DFT results

[HISS] Cl on O's site in amorphous In-Ga-Zn oxide (In:Ga:Zn = 5:1:6), at an O site originally bonded to Ga at 1.87 Å, Zn at 2.02 Å, Zn at 2.10 Å, Zn at 2.14 Å, Fermi level at the conduction band minimum, against ½Cl2 and ½O2 (remark: a learned potential made the glass; not checked against measurements; one site in one model; may include the glass's own relaxation; includes a lasting rearrangement of the glass): E_form, charge state +1 = 1.11 eV
[r2SCAN+rVV10//rev-vdW-DF2] CH2CH2OH adsorbed on Ir(111) precovered with 1.9 (Cp) per nm², 1.61 nm² cell (remark: the same calculation in rev-vdW-DF2 missed its lab check on clean surfaces; the layer has a lower arrangement that the search missed): formation energy relative to CH4(g), H2O(g) and H2(g) = 1.34 eV
[optB88-vdW//rev-vdW-DF2] CH2CH2OH on Cl/Ru(0001) at an Cl precoverage of 5.9 atoms/nm², surface cell area 1.02 nm² (remark: the same calculation in rev-vdW-DF2 missed its lab check on clean surfaces): formation energy relative to CH4(g), H2O(g) and H2(g) = 1.20 eV, ΔΔE_ads vs. clean surface (positive = weaker binding) = -0.02 eV
[rev-vdW-DF2] SiH2CH3 on NiSi2(111) with Si termination and an Ni precoverage of 15.6 per nm², surface cell area 1.15 nm² (remark: this method missed its lab check on clean surfaces): formation energy relative to CH4(g), SiH4(g) and H2(g) = -1.49 eV, ΔΔE_ads vs. clean surface (positive = weaker binding) = -0.99 eV
[r2SCAN+rVV10//rev-vdW-DF2] CH2CHCH on Al/Ir-terminated IrAl(110) with 5.9 preadsorbed AlCl per nm², surface cell area 1.02 nm² (remark: the same calculation in rev-vdW-DF2 missed its lab check on clean surfaces; the layer rearranges into a higher form than its reference, and a lower one may exist): ΔEf [CH4(g)/H2(g) reference] = 4.21 eV, ΔΔE_ads vs. clean surface (positive = weaker binding) = 1.16 eV
[rev-vdW-DF2] PFO* on Pt(111) (remark: this method missed its lab check): formation energy (gas-phase reference states: H2O, PH3, HF, H2) = -2.36 eV
[r2SCAN+rVV10//rev-vdW-DF2] Al(CH3)2 on RuAl(100) with Al termination and an F precoverage of 14.9 per nm², surface cell area 1.07 nm² (remark: the same calculation in rev-vdW-DF2 missed its lab check on clean surfaces; the surface itself rearranges): ΔEf (vs. Al(s), CH4(g), H2(g)) = -1.07 eV
[r2SCAN+rVV10//rev-vdW-DF2] CH2 adsorbed on Si-terminated MnP-type RhSi(011) (axes b < a < c) precovered with 8.8 CH3 per nm², surface cell area 1.58 nm² (remark: the same calculation in rev-vdW-DF2 missed its lab check on clean surfaces; the layer has a lower arrangement that the search missed; the search may have missed a lower arrangement of the layer): ΔEf [CH4(g)/H2(g) reference] = 1.69 eV
[HSE06 hybrid DFT] interstitial H near the interface of Al2O3 on Ge(001), 0.5 Å into the amorphous Al2O3 from interface 2, the lower (001) face of Ge against Al2O3, bonded to 1 O at charge +1, bonded to 1 O at charge -1, Fermi level at the VBM of Ge, against H2 molecules (remark: one site in one model; the H stays a proton, with its electrons on the stack's own atoms; not converged with the cell's size; not checked against measurements): E_form(q = -1) = 0.45 eV
[rev-vdW-DF2] SiH3 adsorbed on Si-terminated C54-TiSi2(111) precovered with 5.9 I per nm², 1.36 nm² cell (remark: this method missed its lab check on clean surfaces; the surface itself rearranges; the layer has a lower arrangement that the search missed): ΔEf [SiH4(g)/H2(g) reference] = -0.40 eV, ΔΔE_ads vs. clean surface (positive = weaker binding) = 0.00 eV
[r2SCAN meta-GGA] H interstitial near the amorphous Y2O3/amorphous SiO2 interface, 5.6 Å into the amorphous Y2O3 from interface 2, bonded to 1 O + 1 Y at charge +1, bonded to 4 Y at charge -2, Fermi level at the VBM of amorphous Y2O3, against H2 molecules (remark: one site in one model; the H stays a proton, with its electrons on the stack's own atoms; not checked against measurements): E_form(q = 0) = 1.10 eV
[RPBE//rev-vdW-DF2] N adatom on Al-terminated Ni2Al3(10-11) (remark: the same calculation in rev-vdW-DF2 missed its lab check): ΔEf [NH3(g)/H2(g) reference] = -0.86 eV
[RPBE//rev-vdW-DF2] O* on Si-terminated HfSi(210) (lattice constants b < c < a) (remark: the same calculation in rev-vdW-DF2 missed its lab check): ΔEf [H2O(g)/H2(g) reference] = -1.29 eV
[optB88-vdW//rev-vdW-DF2] Zr(C2H4)Br3 at Al-terminated ZrAl3(110) (D0₂₃ phase) (remark: the same calculation in rev-vdW-DF2 missed its lab check): E_f (vs. Zr(s), HBr(g), CH4(g), H2(g)) = -5.24 eV
[HISS] nitrogen substituting for oxygen near the interface of amorphous Al2O3 on amorphous InGa3Zn2O8, 6.3 Å into the amorphous InGa3Zn2O8 from interface 1, at a site bonded to 1 Ga + 2 In + 1 Zn, Fermi level at the VBM of amorphous InGa3Zn2O8, against N2 molecules and O2 molecules (remark: one site in one model; includes a wider rearrangement of the stack; its depth differs with its charge; not checked against measurements): E_form(q = +2) = -0.68 eV
[RPBE//rev-vdW-DF2] SiClCH2CHCH2* on NiSi(010) (Ni/Si termination, cell with b < a < c) (remark: the same calculation in rev-vdW-DF2 missed its lab check): formation energy (gas-phase reference states: CH4, SiH4, HCl, H2) = 1.42 eV